According to r²SCAN+rVV10 with HSE06 band edges, a vacant S site (VS) in orthorhombic Bi3GaS6 (Cmc2_1) (Wyckoff site 8b, x = 0.16, y = 0.03, z = 0.29, growth conditions minimizing the defect formation energy) (remark: further charges may be stable) has an E_form at the VBM (q = +2) of -1.96 eV and an E_form at the VBM (q = 0) of 1.22 eV. According to r²SCAN+rVV10, a configurationally random alloy of PbxMg1−xS (x = 0.491) (Fm-3m) has an average Pb–S bond length of 2.93 Å and an average Mg–S bond length of 2.71 Å. At the r²SCAN+rVV10 with HSE06 band edges level, a vacant Te site (VTe) in orthorhombic SrAgScTe3 (Pnma) (growth environment most conducive to this defect, lattice site 4c (0.4, 0.25, 0.06)) (remark: further charges may be stable) shows an E_form at the VBM (q = +2) of 1.77 eV. At the HSE06 level, monoclinic EuSb2F12 (C2) shows a calculated 1L band gap of 1.66 eV. According to r2SCAN, the (110) cubic Ba3Bi4O12 surface (Im-3m) (top layer half a plane of O, then BaBi2O2) has a vacuum work function of 6.64 eV. At the r2SCAN level, a self-trapped electron in Cu2CdSiSe4 (Pmn21) (remark: no self-trapped carrier was found) shows a stabilisation energy of the self-trapped state of 0.00 eV. At the r2SCAN level, the (010) wurtzite-derived MgGeN2 surface (top layer N, then MgGe) shows a shift of the outer N atoms toward the vacuum, relative to the slab midplane of 0.01 Å. At the r2SCAN level, the (112) surface of BaC4O4 (I4/mcm) (ending in O over CO2, from the bulk band edges) shows a valence band maximum below the vacuum level of 5.80 eV.